{"formula": "TiAl2Ge", "sg": "I-4m2", "case": "no spin", "xc": "r²SCAN", "volume per atom [Å3/atom]": 15.3}